Calculated properties

## H-terminated Si(111) (one H per surface Si atom), etch step (*Si)3Si• + CH3Cl(g) → (*Si)3SiCl + CH3(g) (the dangling bond taking Cl from CH3Cl), 1.15 nm² cell
r²SCAN+rVV10 results
Si-Cl distance at the transition state (a bond that the reaction forms): 2.45 Å
Cl-C distance at the transition state (a bond that the reaction breaks): 2.02 Å
lower bound on the transition state's imaginary frequency: 316 cm-1